Simulation summary

wurtzite ZnO doped with 16.7% Mg on the cation sites, stress-free, single Zn40Mg8O48 special quasirandom structure, collective polarization reversal through the hexagonal-BN-like intermediate; r²SCAN (remark: not checked against measurements); energy barrier to polarisation reversal, ΔEb: 87.9 meV per formula unit; energy difference between the reversed and initial states at fixed dopant positions: -0.1 meV per formula unit
polar Pca2₁ HfO2 with cation-site Ta and anion-site N fractions of 6.25% and 3.12% respectively, unstressed, one Hf30Ta2O62N2 SQS, uniform polarization inversion, SA-type oxygen displacement across the cation planes, Pbcm structure on the path; PBEsol (remark: not checked against measurements); energy barrier to polarisation reversal, ΔEb: 166.2 meV per formula unit; energy difference between the reversed and initial states at fixed dopant positions: 4.4 meV per formula unit; spontaneous polarisation along c, taken as half the switched charge: 67.6 μC cm⁻²
wurtzite AlN doped with 16.7% In on the cation sites, (0001) film, equibiaxial strain +1%, one SQS realization (Al40In8N48), lowest unconstrained path found for polarization switching in 48 f.u.; r²SCAN (remark: not checked against measurements); energy barrier to polarisation reversal, ΔEb: 88.8 meV per formula unit
polar Pca2₁ HfO2 containing Nd on 6.25% of cation sites together with compensating O-site vacancies on 1.56% of O sites, 0 GPa, one Hf30Nd2O63 quasirandom supercell, spatially uniform +P to −P switching, tetragonal pathway; r²SCAN+rVV10 (remark: not checked against measurements; the tetragonal structure is distorted); energy barrier to polarisation reversal, ΔEb: 57.2 meV per formula unit; energy difference between the reversed and initial states at fixed dopant positions: 36.2 meV per formula unit; spontaneous polarisation along c, taken as half the switched charge: 48.6 μC cm⁻²
wurtzite Ga0.75Sc0.25N doped with 4.17% In on the cation sites, stress-free, single Ga34Sc12In2N48 special quasirandom structure, collective polarization reversal through the hexagonal-BN-like intermediate; LDA (remark: not checked against measurements); energy barrier to polarisation reversal, ΔEb: 250.8 meV per formula unit; energy difference between the reversed and initial states at fixed dopant positions: 3.6 meV per formula unit; spontaneous polarisation along c, taken as half the switched charge: 122.8 μC cm⁻²
polar orthorhombic (Pca21) ZrO2 with Ca on 3.12% of the cation sites and compensating vacancies on 1.56% of the O sites, (111) film at -1% biaxial strain, one quasi-random Zr31CaO63 cell, uniform polarization reversal through the tetragonal structure; LDA (remark: not checked against measurements); energy barrier to polarisation reversal, ΔEb: 30.0 meV per formula unit; energy difference between the reversed and initial states at fixed dopant positions: 16.1 meV per formula unit; spontaneous polarisation along c, taken as half the switched charge: 52.5 μC cm⁻²
wurtzite GaN with La on 8.33% of the cation sites, (0001) film at -3% biaxial strain, one quasi-random Ga44La4N48 cell, uniform polarization reversal through the layered hexagonal structure; PBEsol (remark: not checked against measurements); energy barrier to polarisation reversal, ΔEb: 528.9 meV per formula unit; energy difference between the reversed and initial states at fixed dopant positions: 0.5 meV per formula unit; spontaneous polarisation along c, taken as half the switched charge: 139.3 μC cm⁻²
Ca/Ge co-substituted wurtzite AlN with cation-site fractions of 12.5% Ca and 12.5% Ge, σ = 0, Al36Ca6Ge6N48 SQS (one configuration), lowest path found for P reversal of 48 f.u., no constraint on the path; PBEsol (remark: not checked against measurements); energy barrier to polarisation reversal, ΔEb: 64.9 meV per formula unit
wurtzite GaN doped with 25% Sc on the cation sites, σ = 0, Ga36Sc12N48 SQS (one configuration), lowest path found for P reversal of 48 f.u., no constraint on the path; PBEsol (remark: not checked against measurements); energy barrier to polarisation reversal, ΔEb: 88.7 meV per formula unit
Zn/Hf co-substituted wurtzite AlN with cation-site fractions of 16.7% Zn and 16.7% Hf, σ = 0, Al32Zn8Hf8N48 SQS (one configuration), lowest path found for P reversal of 48 f.u., no constraint on the path; HSE06 on r²SCAN+rVV10 geometries (remark: not checked against measurements); energy barrier to polarisation reversal, ΔEb: 67.6 meV per formula unit
polar orthorhombic (Pca21) ZrO2 with Sr on 3.12% of the cation sites and compensating vacancies on 1.56% of the O sites, (001) film at +1% biaxial strain, one quasi-random Zr31SrO63 cell, uniform polarization reversal with oxygen crossing the cation planes, through Pbcm; r²SCAN (remark: not checked against measurements); energy barrier to polarisation reversal, ΔEb: 147.0 meV per formula unit; energy difference between the reversed and initial states at fixed dopant positions: 0.0 meV per formula unit; spontaneous polarisation along c, taken as half the switched charge: 67.6 μC cm⁻²
polar orthorhombic (Pca2_1) ZrO2, Y on 6.25% of cation sites, Ge on 3.12% of cation sites, compensating O vacancies on 1.56% of O sites, stress-free boundary conditions, one quasirandom Zr29Y2GeO63 simulation cell, whole-cell polarization switching that swaps polar and spacer layers; r²SCAN+rVV10 (remark: not checked against measurements); energy barrier to polarisation reversal, ΔEb: 30.7 meV per formula unit; energy difference between the reversed and initial states at fixed dopant positions: 22.7 meV per formula unit; spontaneous polarisation along c, taken as half the switched charge: 45.1 μC cm⁻²
polar Pca2₁ ZrO2 with cation-site Sc and anion-site F fractions of 3.12% and 1.56% respectively, σ = 0, Zr31ScO63F SQS (one configuration), lowest path found for P reversal of 32 f.u., no constraint on the path; r²SCAN (remark: not checked against measurements; its saddle is one of uniform reversal); energy barrier to polarisation reversal, ΔEb: 42.9 meV per formula unit
polar Pca2₁ HfO2 containing Bi on 12.5% of cation sites together with compensating O-site vacancies on 3.12% of O sites, 0 GPa, one Hf28Bi4O62 quasirandom supercell, spatially uniform +P to −P switching, tetragonal pathway; r²SCAN+rVV10 (remark: not checked against measurements); energy barrier to polarisation reversal, ΔEb: 70.6 meV per formula unit; energy difference between the reversed and initial states at fixed dopant positions: 35.5 meV per formula unit; spontaneous polarisation along c, taken as half the switched charge: 40.6 μC cm⁻²
wurtzite Al0.75Sc0.25N doped with 8.33% B on the cation sites, (0001) thin film, in-plane biaxial strain -2%, one Al32Sc12B4N48 quasirandom supercell, homogeneous ferroelectric switching along the path through the planar h-BN-like configuration; LDA (remark: not checked against measurements); energy barrier to polarisation reversal, ΔEb: 261.7 meV per formula unit; energy difference between the reversed and initial states at fixed dopant positions: -16.3 meV per formula unit
wurtzite AlN doped with 16.7% Sc on the cation sites, (0001) thin film, in-plane biaxial strain -2%, one Al40Sc8N48 quasirandom supercell, homogeneous ferroelectric switching along the path through the planar h-BN-like configuration; LDA (remark: not checked against measurements); energy barrier to polarisation reversal, ΔEb: 455.5 meV per formula unit; energy difference between the reversed and initial states at fixed dopant positions: 1.2 meV per formula unit
polar Pca2₁ ZrO2 containing Mg on 3.12% of cation sites together with compensating O-site vacancies on 1.56% of O sites, Zr31MgO63 SQS (one configuration), (001) film strained biaxially by +1%, collective polarization reversal, anions crossing the cation planes, Pbcm-mediated; r²SCAN (remark: not checked against measurements); energy barrier to polarisation reversal, ΔEb: 144.2 meV per formula unit; energy difference between the reversed and initial states at fixed dopant positions: 0.0 meV per formula unit; spontaneous polarisation along c, taken as half the switched charge: 68.7 μC cm⁻²
polar orthorhombic (Pca21) Hf0.5Zr0.5O2 with Ce on 6.25% of the cation sites, stress-free, one quasi-random Hf15Zr15Ce2O64 cell, uniform polarization reversal through the tetragonal structure; r²SCAN (remark: not checked against measurements); energy barrier to polarisation reversal, ΔEb: 50.9 meV per formula unit; energy difference between the reversed and initial states at fixed dopant positions: 3.0 meV per formula unit; spontaneous polarisation along c, taken as half the switched charge: 49.5 μC cm⁻²
polar o-HfO2 co-doped on the cation sublattice with In (6.25%) and Nb (6.25%), σ = 0, Hf28In2Nb2O64 SQS (one configuration), lowest path found for P reversal of 32 f.u., no constraint on the path; HSE06 on r²SCAN+rVV10 geometries (remark: not checked against measurements); energy barrier to polarisation reversal, ΔEb: 60.4 meV per formula unit
ZnO (wurtzite), biaxially strained (-2%) (0001) film, coherent polarization reversal through the layered hexagonal phase; LDA (remark: not checked against measurements); energy barrier to polarisation reversal, ΔEb: 404.8 meV per formula unit
wurtzite Al0.67Sc0.33N with Y on 16.7% of the cation sites, stress-free, one quasi-random Al24Sc16Y8N48 cell, lowest unconstrained path found for polarization reversal in 48 formula units; r²SCAN (remark: not checked against measurements); energy barrier to polarisation reversal, ΔEb: 41.6 meV per formula unit
wurtzite ZnO doped with 16.7% Mg on the cation sites, (0001) film, equibiaxial strain +3%, one SQS realization (Zn40Mg8O48), lowest unconstrained path found for polarization switching in 48 f.u.; PBEsol (remark: not checked against measurements); energy barrier to polarisation reversal, ΔEb: 44.8 meV per formula unit
polar Pca2₁ Hf0.5Zr0.5O2 containing Ni on 6.25% of cation sites together with compensating O-site vacancies on 3.12% of O sites, stress-free boundary conditions, one quasirandom Hf15Zr15Ni2O62 simulation cell, whole-cell polarization switching that swaps polar and spacer layers; r²SCAN+rVV10 (remark: not checked against measurements); energy barrier to polarisation reversal, ΔEb: 54.3 meV per formula unit; energy difference between the reversed and initial states at fixed dopant positions: 37.7 meV per formula unit; spontaneous polarisation along c, taken as half the switched charge: 44.9 μC cm⁻²
Pca2₁ HfO2 with 6.25% Ce on the cation sites, 0 GPa, one Hf30Ce2O64 quasirandom supercell, spatially uniform +P to −P switching, tetragonal pathway; HSE06 on r²SCAN+rVV10 geometries (remark: not checked against measurements); energy barrier to polarisation reversal, ΔEb: 67.4 meV per formula unit
wurtzite Al0.67Sc0.33N doped with 2.08% Y on the cation sites, stress-free, single Al31Sc16YN48 special quasirandom structure, collective polarization reversal through the hexagonal-BN-like intermediate; LDA (remark: not checked against measurements); energy barrier to polarisation reversal, ΔEb: 50.9 meV per formula unit; energy difference between the reversed and initial states at fixed dopant positions: 4.6 meV per formula unit
wurtzite GaN doped with 8.33% Gd on the cation sites, (0001) film, equibiaxial strain +3%, one SQS realization (Ga44Gd4N48), lowest unconstrained path found for polarization switching in 48 f.u.; r²SCAN (remark: not checked against measurements); energy barrier to polarisation reversal, ΔEb: 82.2 meV per formula unit
Pca2₁ HfO2 with Si on 12.5% of cation sites, the dopants filling neighbouring cation planes one after another along a, mechanically free, Hf28Si4O64 cell, lowest of the unconstrained pathways found for reversing the polarization of 32 formula units; HSE06 on r²SCAN+rVV10 geometries (remark: not checked against measurements; the saddle is unconfirmed); energy barrier to polarisation reversal, ΔEb: 14.1 meV per formula unit
polar orthorhombic (Pca21) Hf0.5Zr0.5O2 with Sc on 6.25% of the cation sites and compensating vacancies on 1.56% of the O sites, (111) film at 0% biaxial strain, one quasi-random Hf15Zr15Sc2O63 cell, lowest unconstrained path found for polarization reversal in 32 formula units; PBEsol (remark: not checked against measurements; its saddle is one of uniform reversal); energy barrier to polarisation reversal, ΔEb: 42.9 meV per formula unit
polar Pca2₁ ZrO2 containing Gd on 6.25% of cation sites together with compensating O-site vacancies on 1.56% of O sites, (001) film, 0% biaxial strain, Zr30Gd2O63 SQS cell, homogeneous polarization switching via the tetragonal phase; LDA (remark: not checked against measurements); energy barrier to polarisation reversal, ΔEb: 24.9 meV per formula unit; energy difference between the reversed and initial states at fixed dopant positions: 15.8 meV per formula unit; spontaneous polarisation along c, taken as half the switched charge: 49.5 μC cm⁻²
wurtzite AlN doped with 27.1% Sc on the cation sites, (0001) film, equibiaxial strain 0%, one SQS realization (Al35Sc13N48), lowest unconstrained path found for polarization switching in 48 f.u.; r²SCAN (remark: not checked against measurements); energy barrier to polarisation reversal, ΔEb: 71.7 meV per formula unit
polar orthorhombic (Pca2_1) HfO2, Y on 6.25% of cation sites, Ti on 3.12% of cation sites, compensating O vacancies on 1.56% of O sites, unstressed, one Hf29Y2TiO63 SQS, uniform polarization inversion, SA-type oxygen displacement across the cation planes, Pbcm structure on the path; r²SCAN (remark: not checked against measurements); energy barrier to polarisation reversal, ΔEb: 165.2 meV per formula unit; energy difference between the reversed and initial states at fixed dopant positions: 6.3 meV per formula unit; spontaneous polarisation along c, taken as half the switched charge: 69.2 μC cm⁻²
wurtzite AlN with Ca on 25% of the cation sites and Zr on 25% of the cation sites, stress-free, one quasi-random Al24Ca12Zr12N48 cell, lowest unconstrained path found for polarization reversal in 48 formula units; r²SCAN+rVV10 (remark: not checked against measurements); energy barrier to polarisation reversal, ΔEb: 33.1 meV per formula unit